[r2SCAN on HSE06 geometries] diamond cubic Si [Fd-3m], Ga on Si's site next to Ga on Si's site, charge -1, spin 1/2, about D3d symmetry, nucleus: Si with 4 Si at 2.36 Å, 4.39 Å from the atom with the most spin, mean of 6 alike: local spin population from Voronoi analysis = -0.001 electrons
[DD-PBE0 on HSE06 geometries] 4H-SiC, P–N complex (PC–NC), 4H polytype, charge +1, spin 1/2, on the hexagonal site of C and the hexagonal site of C, about C1 symmetry, nucleus: C with 4 Si at 1.87 to 1.89 Å, 3.26 Å from the atom with the most spin (remark: sensitive to the k-mesh): local spin population from Voronoi analysis = 0.028 electrons